Q: What does DFT-r2SCAN give for Na3GdF7 in P1?
A: The distance to the valence top of the other spin is 0.39 eV.